Computed values

According to r2SCAN+rVV10, Tl2LiGeCl5 in Cmc21, no. 36 has a formation energy of -1.31 eV/atom. At the r2SCAN+rVV10 level, Y2SnI2 in R-3m shows a formation energy of -1.32 eV/atom.